DFT results

## Hg2BeTe3 [No. 36], pair: Be Hg
PET-MAD, in a cluster expansion on structures that the potential relaxed and DFT didn't results
critical temperature for disordering predicted by a machine-learned interatomic potential's cluster expansion: 950 K
complete disordering temperature (MLIP-based cluster expansion): 970 K
antisite fraction at 1000 K from an MLIP-based cluster expansion: 66.5 %
E_ord (MLIP-CE): 31 meV atom⁻¹

## SbAs [No. 160]
PET-MAD, in a cluster expansion on structures that the potential relaxed and DFT didn't results
critical temperature for disordering predicted by a machine-learned interatomic potential's cluster expansion: 770 K
complete disordering temperature (MLIP-based cluster expansion): 800 K
antisite fraction at 1000 K from an MLIP-based cluster expansion: 50 %
E_ord (MLIP-CE): 49 meV atom⁻¹

## HfZr4O [No. 15], pair: Hf Zr
PET-MAD, in a cluster expansion on structures that the potential relaxed and DFT didn't results
critical temperature for disordering predicted by a machine-learned interatomic potential's cluster expansion: 460 K
complete disordering temperature (MLIP-based cluster expansion): 2730 K
antisite fraction at 1000 K from an MLIP-based cluster expansion: 56.7 %
E_ord (MLIP-CE): 18 meV atom⁻¹

## YZr2Ru3 [P4/mmm], pair: Y Zr
PET-MAD, in a cluster expansion on structures that the potential relaxed and DFT didn't results
critical temperature for disordering predicted by a machine-learned interatomic potential's cluster expansion: 270 K
complete disordering temperature (MLIP-based cluster expansion): 280 K
antisite fraction at 1000 K from an MLIP-based cluster expansion: 66.7 %
E_ord (MLIP-CE): 11 meV atom⁻¹

## GeSiS4 [No. 82], pair: Ge Si
PET-MAD, in a cluster expansion on structures that the potential relaxed and DFT didn't results
critical temperature for disordering predicted by a machine-learned interatomic potential's cluster expansion: 100 K
complete disordering temperature (MLIP-based cluster expansion): 100 K
antisite fraction at 1000 K from an MLIP-based cluster expansion: 50 %
E_ord (MLIP-CE): 2 meV atom⁻¹